1. amorphous SiO2 with 4.1 OH per nm², MoO2Cl2 adsorbed on a full inhibitor layer of (diethylamino)trimethylsilane (bound by SiMe3(NEt2) + H* → SiC3H9* + C4H11N; 2.8 per nm²), less one molecule per cell,, 1.45 nm² cell, gas at 10 Pa: transition-state theory on r2SCAN+rVV10 (remark: not checked against measurements; one patch of a glass that a learned potential made; the slab has a lower form; with estimated vibrations) base-10 logarithm of the equilibrium fractional coverage of the intact adsorbate at 400 °C, without reactions -9.1
2. clean Ru(0001) surface, C atom (bonded to 2 H, N and C; C-N 1.45 Å, C-C 1.53 Å) of intact adsorbed Hf(NEtMe)4, coverage 0.63 per nm²: RPBE ΔSCF on r2SCAN+rVV10 geometries (remark: its lab check passed, but had no case like this; the hole is probably overscreened in this small cell; a charge-transfer final state, so the main line may lie higher) binding energy of the C 1s photoemission line (zero at the Fermi level, calibrated using one measured line) 286.09 eV